Simulation summary

Task: estimate the r2SCAN+rVV10 with HSE06 band edges result for an O monovacancy in C10H12CdN4O4 in P-1 (Wyckoff 2i, x = 0.13, y = 0.29, z = 0.89, at equilibrium with the decomposition phases).
Answer: defect formation energy ΔHD,q (q = +2, EF = EV) -1.19 eV, defect formation energy ΔHD,q (q = +1, EF = EV) 0.90 eV, defect formation energy ΔHD,q (q = 0, EF = EV) 2.07 eV and defect formation energy ΔHD,q (q = -1, EF = EV) 6.22 eV

Q: What does r2SCAN+rVV10 with HSE06 band edges give for a substitutional Ga impurity at the W site in 2H-Se2W (at the chemical potential limit most favorable to the defect) (remark: further charges may be stable)?
A: The defect formation energy ΔHD,q (q = +1, EF = EV) is 3.75 eV, the defect formation energy ΔHD,q (q = 0, EF = EV) is 3.53 eV and the defect formation energy ΔHD,q (q = -1, EF = EV) is 4.09 eV.